Q: What does r²SCAN give for In2AlGaO6 [Cm]?
A: The CBM effective mass is 0.27 m₀.

Task: estimate the PET-MAD-S 1.6 (machine-learned potential) result for orthorhombic TaW [Cmm2].
Answer: volume per atom 16.9 A^3/atom

Q: What does PBE give for a (001)-oriented surface of monoclinic Mo2W5 [C2/m] (thickness t = 15.8 Å)?
A: The surface energy γ is 3.36 J/m².

Task: estimate the PBE result for a (11-20)-oriented surface of rhombohedral AsGaInSb [R3m] (thickness t = 6.6 Å).
Answer: surface energy γ 0.47 J/m²

Q: What does SevenNet-l3i5 (machine-learned potential) give for monoclinic GeNa2O4Zn [C2/m] (remark: without LO-TO splitting)?
A: The top zone-centre optical mode is 570 cm^-1.

Q: What does LAK give for a (110)-oriented surface of cubic cadmium(II) telluride (thickness t = 4.7 Å)?
A: The E_vac − E_CBM is 3.35 eV.
Experimentally, CdTe (F-43m) has an electron affinity of 4.4 eV (approximate value).

Q: What does PET-OMat-S (machine-learned potential) give for the (110) surface of L10 NiFe [P4/mmm] (8.9 Å film)?
A: The surface energy γ is 2.48 J/m².

Task: estimate the PBEsol result for Cd substituting for In in InGaAlN3 [Imm2] (1 in 5).
Answer: lattice constant a 3.248 Å, unit-cell edge length b 3.236 Å, c-axis length 14.07 Å, average distance from the impurity site to the 4 nearest atoms 2.197 Å and per-atom volume change ΔV/V0 0.176 %

Task: estimate the PBE result for a neutral vacancy on the platinum sublattice in orthorhombic PtSi2Zr [Pmn21] (cell size N_atoms = 32).
Answer: average DOS within approximately ±0.4 eV of the Fermi level 0.356 states/eV per atom

Task: estimate the PBE result for a (10-10) film of PdTe2 (about 10 Å thick, with Se for the outermost Te).
Answer: calculated VBM–CBM gap 0.00 eV

Q: What does rigid-ion Morse (force field) give for tetragonal BaO6SrTiZr [I-4] (remark: doubtful: the cell and its end members may not have kept one structure)?
A: The mixing energy relative to BaSrZr2O6 and BaSrTi2O6 in the I-42m structure is -7.074 meV/atom.

Task: estimate the LDA result for a neutral native lanthanum interstitial in hexagonal lanthanum sesquioxide [P-3m1] (30-atom supercell, La-rich conditions) (remark: doubtful: it includes the strain energy of another functional's geometry).
Answer: formation energy E_f 4.23 eV